Simulation summary

With PET-OMat-S (machine-learned potential), we obtain for TaNbS<sub>5</sub> (Amm2, orthorhombic) (pressure: 1.5 GPa) a volume of 24.3 Å³/atom.